Calculated properties

Task: estimate the PET-MAD-S 1.6 (machine-learned potential) result for orthorhombic InBiBa$_{2}$S$_{5}$ (space group Cmc2$_{1}$, #36).
Answer: formation energy -1.54 eV atom⁻¹

Q: What does PET-OMat-S (machine-learned potential) give for orthorhombic HgAg$_{2}$SiS$_{2}$Se$_{2}$ (space group Fmm2, #42)?
A: The formation energy is -0.29 eV atom⁻¹.

Task: estimate the r2SCAN meta-GGA result for monoclinic Sb$_{3}$AlNAs$_{3}$ (space group Cm, #8) (remark: doubtful: it relaxed to a cell whose proportions differ from the given one's by over 8%).
Answer: formation energy 0.09 eV atom⁻¹

Task: estimate the rVV10 result for trigonal Ti$_{3}$S$_{5}$O (space group P31m, #157).
Answer: formation energy -1.70 eV atom⁻¹